DFT results

## tin sulfide Sn3S4 (R-3m, no. 166)
HSE06 with spin–orbit coupling results
undoped Seebeck coefficient (300 K): 10 μV/K
undoped Seebeck coefficient (600 K): 8 μV/K
undoped Seebeck coefficient (900 K): 7 μV/K

## 2H-WS2 (P63/mmc)
DFT-r2SCAN results
Frohlich binding (hole): 0.1 meV
Frohlich binding (electron): 0.1 meV

## ScSeS (C2/m, no. 12), T/K = 600
DFT-r2SCAN results
lattice thermal conductivity: 3.2 W/(m K)
isotopically pure lattice thermal conductivity: 3.2 W/(m K)
lattice thermal conductivity in 100 nm grains: 2.6 W/(m K)
lattice thermal diffusivity: 1.8 mm²/s
isochoric heat capacity: 1.79 MJ/(m³ K)
heat capacity weighted anharmonic linewidth percent of frequency: 3.6

## PrAsS (Pnma, no. 62)
r2SCAN with spin–orbit coupling results
remark: The undoped crystal's own electrons and holes change the coefficient by 10 μV/K or more up to 10¹⁸ per cm³ at 300 K, up to 10¹⁹ at 600 K and up to 10²⁰ at 900 K, and the second set's often at heavier doping and lower temperature too. Those values, of which some even have their sign reversed, hang on the gap, and on giving electrons and holes the same relaxation time. r2SCAN usually makes a gap too narrow. In the DFT code and without spin-orbit coupling, HSE06 gives these bands a gap of 0.05 eV
undoped Seebeck coefficient (c, 300 K): 83 μV/K
undoped Seebeck coefficient (c, 600 K): 54 μV/K
undoped Seebeck coefficient (c, 900 K): 18 μV/K